Calculated properties

At the PBEsol+SOC level, Sc2LaCu (P4mm) shows a N(E) within ~0.2 eV of EF of 1.816 states/eV per atom and a max. atomic spin moment ms of 0.000 μB.
At the MACE-MPA-0 (machine-learned potential) level, Ca3MgSe4 (Imm2) shows a bulk modulus of 41 GPa.